compound & case & method & remark & result \\
\hline
solid Cu(acac)2 & molecular crystal, space group P21/c, 2 formula units per primitive cell & r²SCAN-D4//rev-vdW-DF2 & the same calculation in rev-vdW-DF2 missed its lab check on differences between like compounds & static-lattice sublimation energy 129.5 kJ/mol; latent heat of sublimation at 298 K 125.1 kJ/mol; D4 dispersion correction to the static sublimation energy 66.1 kJ/mol \\
solid Si2Br6 & molecular crystal, space group C2/m, 1 formula unit per primitive cell & r²SCAN-D4//rev-vdW-DF2 & the same calculation in rev-vdW-DF2 missed its lab check on differences between like compounds & static-lattice sublimation energy 73.2 kJ/mol; latent heat of sublimation at 298 K 68.3 kJ/mol; D4 dispersion correction to the static sublimation energy 49.3 kJ/mol \\
solid Mo(C5H4tBu)2O & molecular crystal, space group C2/c, 2 formula units per primitive cell & r²SCAN+rVV10//rev-vdW-DF2 & the same calculation in rev-vdW-DF2 missed its lab check on differences between like compounds & static-lattice sublimation energy 127.6 kJ/mol; ΔH$_{subl}$ at 298 K (est., static energy less 2RT) 122.6 kJ/mol \\
solid Cu(C10H11O2)2 (C10H11O2 has SMILES CC(C)c1cccc([O-])c(=O)c1) & molecular crystal, space group P21/c, 2 formula units per primitive cell & PBE0-D4//rev-vdW-DF2 & the same calculation in rev-vdW-DF2 missed its lab check on differences between like compounds & static-lattice sublimation energy 167.2 kJ/mol; ΔH$_{subl}$ at 298 K (est., static energy less 2RT) 162.2 kJ/mol; D4 dispersion correction to the static sublimation energy 180.7 kJ/mol \\